When calcite-type VBO3 (element: V) is calculated with PBEsol+U+V, the mean linear-response U is 6.07 eV, the mean extended Hubbard parameter V for metal–ligand pairs (linear response) is 1.03 eV and the d-state share of the valence band edge calculated with PBEsol+U+V is 28 %.
When Li2NiTcO4 (P2/m) (element: Tc) is calculated with PBEsol+U+V, the mean linear-response U is 4.33 eV, the mean extended Hubbard parameter V for metal–ligand pairs (linear response) is 0.85 eV and the d-state share of the valence band edge calculated with PBEsol+U+V is 23 %.
When Na2NiF5 (Immm, orthorhombic) (element: Ni) is calculated with PBEsol+U+V, the mean linear-response U is 7.62 eV, the mean extended Hubbard parameter V for metal–ligand pairs (linear response) is 1.12 eV and the d-state share of the valence band edge calculated with PBEsol+U+V is 21 %.
When Ca2MnCl6 (C2/m, monoclinic) (element: Mn) is calculated with PBEsol+U+V, the mean linear-response U is 4.95 eV, the mean extended Hubbard parameter V for metal–ligand pairs (linear response) is 0.05 eV and the d-state share of the valence band edge calculated with PBEsol+U+V is 17 %.
When LiMnVO4 (Cmcm, orthorhombic) (element: Mn) is calculated with PBEsol+U+V, the mean linear-response U is 7.04 eV, the mean extended Hubbard parameter V for metal–ligand pairs (linear response) is 1.03 eV and the d-state share of the valence band edge calculated with PBEsol+U+V is 28 %.
When NaFeOSe (Pna21, orthorhombic) (element: Fe) is calculated with PBEsol+U+V, the mean linear-response U is 5.92 eV, the mean extended Hubbard parameter V for metal–ligand pairs (linear response) is 0.94 eV and the d-state share of the valence band edge calculated with PBEsol+U+V is 6 %.
We ran PBEsol+U+V on Cu2V2O7 (Fdd2, orthorhombic) (element: Cu) and found that its mean linear-response U is 9.86 eV, its mean extended Hubbard parameter V for metal–ligand pairs (linear response) is 1.31 eV and its d-state share of the valence band edge calculated with PBEsol+U+V is 7 %.
When FeF3 (Im-3, cubic) (element: Fe) is calculated with PBEsol+U+V, the mean linear-response U is 6.04 eV, the mean extended Hubbard parameter V for metal–ligand pairs (linear response) is 1.44 eV and the d-state share of the valence band edge calculated with PBEsol+U+V is 14 %.